First-principles data

[DFT-r2SCAN] Mg4Pd2GeSi [P-6m2]: λ_dip (reflectance) = 420 nm, reflectance R(λ_dip) = 47 %